Calculated properties

Calculations on Cs3F2Cl (10-10) [P-3m1] (film thickness 7.6 Å) with HSE06 yield an ionization energy of 6.68 eV.

Calculations on La2Sc2Ge2N (100) [I4/mmm] (film thickness 8.7 Å) with PBEsol yield a surface energy of 1.39 J/m2.

Calculations on Co(Cr) in InCrO2 [R-3m] (1-in-7 replacement) with PBEsol (remark: doubtful: the moment doesn't fit the electron count, so bands are partly filled on this k-mesh) yield a density of states within about 0.4 eV of the Fermi level of 0.354 states/eV per atom, a spin polarisation near the Fermi level of 67.64 %, a net spin moment of the cell of 17.25 μB and a largest spin moment on one atom of 2.440 μB.

Calculations on La(Ti) (14-fold site) in Ti2Ni [Fd-3m] (1-in-16 replacement) with HSE06 (remark: doubtful: it includes the strain energy of another functional's geometry) yield a substitution energy of 2.89 eV.

Calculations on Ga2V2O7 [C2/m] with PET-OMat-S (machine-learned potential) yield a volume of 12.2 Å³/atom.

With PBEsol+SOC, we obtain for FrK2F3 [P-3m1] (remark: doubtful: it includes the strain energy of another functional's geometry) an energy of formation of -2.64 eV/atom.

Calculations on ZrAgAl (11-20) [P63/mmc] (film thickness 6.8 Å) with HSE06 yield a theoretical band gap of 0.00 eV.

Calculations on a neutral Hf vacancy in HfCu4Zn [F-43m] (24-atom cell, from the pure elements) with r2SCAN+SOC (remark: doubtful: it includes the strain energy of another functional's geometry) yield a defect formation energy of 2.64 eV.

With HSE06, we obtain for Va(Sc)× in ScZnVO4 [Imma] (28-atom simulation cell) (remark: doubtful: differences from other cells or methods may come from unequal k-meshes, smearings or other settings) a largest spin moment on one atom of 1.038 μB.

With r²SCAN, we obtain for Al2NAs [P3m1] a lattice constant a of 3.533 Å and a lattice constant c of 5.892 Å.

With HISS+SOC, we obtain for a two-dimensional (2D) nanosheet of AlSiTe [R-3m] (2-layer slab) a theoretical band gap of 1.97 eV.

Calculations on Rh(Ti) (site 2 of 2) in D024 TiPt3 [P63/mmc] (1-in-12 replacement) with r²SCAN yield a density of states within about 0.4 eV of the Fermi level of 0.588 states/eV per atom and a spin polarisation near the Fermi level of -12.90 %.

With PET-OMat-S (machine-learned potential), we obtain for a neutral Sb vacancy in zinc-blende InSb [F-43m] (32-atom cell, Sb-rich) a defect formation energy of 2.09 eV.

With HISS, we obtain for GaAlS2Se [Cm] a theoretical band gap of 3.47 eV.

With SevenNet-l3i5 (machine-learned potential), we obtain for Hg(Ga) (4-fold site) in ScIr2Ga7 [Fmmm] (1-in-21 replacement) a substitution energy of 0.83 eV.

Calculations on MnFeIrAl [R3m] with mBEEF (remark: doubtful) yield a density of states within about 0.4 eV of the Fermi level of 0.558 states/eV per atom and a largest spin moment on one atom of 3.244 μB.

Calculations on a neutral Te vacancy in HgTeSe2 [C2/m] (36-atom cell) with MS0 yield a theoretical widest gap near the Fermi level of 0.693 eV and a theoretical gap between filled and empty levels of 0.000 eV.

Calculations on alpha-Mg2C3 (100) (film thickness 13.2 Å) with r²SCAN yield an ionization energy of 4.87 eV.

With PBEsol, we obtain for Vac(Ni)× (next to 3 Al, 2 Ge and 8 Ni) in Ni4AlGe [Pmc21] (24-atom simulation cell, with respect to the elemental phases) a defect formation energy of 1.02 eV.

Calculations on Zn(Ga) in MgLa2Ga2 [P4/mbm] (1-in-12 replacement) with r²SCAN yield a lattice constant a of 7.638 Å, a lattice constant c of 4.635 Å, a mean distance from the doped site to its nearest neighbour of 2.690 Å and a change in volume per atom of -0.052 %.

Calculations on Re(Nb) in WC-type NbN (1-in-18 replacement) with HSE06 yield a density of states within about 0.4 eV of the Fermi level of 0.085 states/eV per atom.

Calculations on V6MoGe [Pm-3] with PBEsol yield a density of states within about 0.4 eV of the Fermi level of 0.960 states/eV per atom.

With optB86b-vdW, we obtain for Pu (010) [Fddd] (film thickness 12.4 Å) (remark: doubtful: it includes the strain energy of another functional's geometry) a surface energy of 2.48 J/m2.

Calculations on As substituting for Ga in MgPt5Ga [P4/mmm] (1 in 4) with PBEsol yield a substitution energy of -0.18 eV.